DFT (r2SCAN) gives an O atom (bonded to 4 In; 2.75 Å from the defect) at an O vacancy holding one H (charge +1; as H on metal; the missing O was bonded to 4 In; nearest metals In at 2.1 Å, In at 2.1 Å, In at 2.4 Å, In at 2.5 Å and In at 3.5 Å) in In$_2$O$_3$ in the amorphous phase (remark: such values missed their lab check; a learned potential made the glass) a ¹⁷O QCC (C_Q) of -2.03 MHz and a quadrupole asymmetry parameter η of 0.84.

binary-encounter-Bethe (BEB) theory on Hartree-Fock orbitals with an ωB97M-V threshold predicts that gaseous GeMe3(NHMe) (name: trimethyl(methylamino)germane) (remark: this method missed its lab check) has a σ$_{max}$ (total electron-impact ionization) of 17.5 Å².

PBEsol on rescaled r2SCAN geometries predicts that O trapped at a vacancy of C in TiC (Fm-3m) (O next to 6 Ti, including the vacancy's formation, O taken from O2 gas, removed C referred to the pure element) (remark: not checked against measurements) has an E$_{sol}$ (no ZPE) of -4.38 eV and a zero-point-corrected dissolution energy (zero-point term from r²SCAN) of -4.35 eV.

PBEsol on rescaled r2SCAN geometries predicts that interstitial chlorine in hexagonal TaSi$_2$ (P6$_2$22, No. 180) (in equilibrium with HCl and H$_2$ at 1 bar each, compound phases excluded) (remark: not checked against measurements) has a log10 of the equilibrium concentration of dissolved Cl in atoms per host atom at 100 °C of -102.4, a log10 of the equilibrium concentration of dissolved Cl in atoms per host atom at 400 °C of -59.0 and a log10 of the equilibrium concentration of dissolved Cl in atoms per host atom at 800 °C of -38.8.

binary-encounter-Bethe (BEB) theory on G0W0 levels//ωB97X-D3(BJ) gives gaseous TaF4(OiPr) (name: tetrafluoro(isopropoxo)tantalum) (remark: not checked against measurements) a total electron-impact ionization cross section at 200 eV of 15.6 Å², a total electron-impact ionization cross section at 500 eV of 9.85 Å² and a total electron-impact ionization cross section at 1000 eV of 6.16 Å².

RPBE on r2SCAN geometries predicts that vacancy-mediated cadmium diffusion in cubic ZrN (Fm$\bar{3}$m, No. 225) (occupying the Zr lattice site, associated with a missing Zr atom) (remark: not checked against measurements) has a solute–vacancy binding energy (positive = attractive) of 0.04 eV.

ωB97M-V//ωB97X-D3(BJ) predicts that the gas-phase protolysis Ti(N(CH3)2)3Cp + CH3OH → Ti(N(CH3)2)2(CH3O)Cp + HN(CH3)2 (remark: this method missed its lab check on transition metals' reaction enthalpies) has a Δ$_r$H(298 K) of -68.4 kJ/mol, a Δ$_r$G(100 °C, 1 bar) of -70.1 kJ/mol, a Δ$_r$G(200 °C, 1 bar) of -70.5 kJ/mol, a Δ$_r$G(300 °C, 1 bar) of -70.8 kJ/mol and a Δ$_r$G(400 °C, 1 bar) of -71.1 kJ/mol.

hybrid DFT (HSE06) predicts that an As dangling bond (backed by one Al, one Ga and one In) with added OH near the interface of Al2O3 on As-terminated In0.5Ga0.5As(001) (interface 1 (Al$_2$O$_3$ on the upper As-terminated In$_{0.5}$Ga$_{0.5}$As(001) face), 1.1 Å into the In$_{0.5}$Ga$_{0.5}$As) (remark: one site in one model; shallow levels aren't counted; a lower structure may be missing; the passivant doesn't stay bonded at the defect; the defect moves or rebonds away from this site) has a sole stable charge state within the In$_{0.5}$Ga$_{0.5}$As band gap of 0.00 e.